crystal  space group  functional  result
Hf4Cr2In5  P2/m  r²SCAN  mean Cr spin moment together with the spin it induces in its surroundings 2.47 Bohr magnetons
BaGaF6  R-3m  r²SCAN  mean F spin moment together with the spin it induces in its surroundings 0.17 Bohr magnetons
Na5NiO2(CO3)  Pmm2  r²SCAN+U  mean Ni spin moment together with the spin it induces in its surroundings 1 Bohr magnetons
Tl2MnScO6  P1  r²SCAN  mean Mn spin moment together with the spin it induces in its surroundings 4 Bohr magnetons